DFT results

r²SCAN predicts that YPtCuGa2 in P4/nmm has a worst-axis resistivity scaling figure of merit ρ_0 × λ of 18.4 ×10⁻¹⁶ Ω m².
r2SCAN+rVV10 gives PbMgCdBr6 in P-31c an energy above the convex hull of 38 meV per atom, an atomization energy per atom of 2.92 eV per atom, a density of 5.02 g cm⁻³ and a spin-orbit-corrected formation energy per atom of -1.199 eV per atom.
r2SCAN+U shifted to the HSE06 gap gives cobalt(III) phosphate (CoPO4) in Cmcm a RI (long-wavelength limit) of 2.08, an electronic contribution to the dielectric constant of 4.31, a refractive index at 589 nm of 2.28, a Δn (long-wavelength limit) of 0.404, a refractive-index anisotropy at 589 nm of 0.614 and an absorption threshold for vertical transitions at α = 1 μm⁻¹ of 2.78 eV.
r2SCAN+rVV10 gives Li2PbSnCl6 in R3 an electron effective mass m* of 1.30 m₀.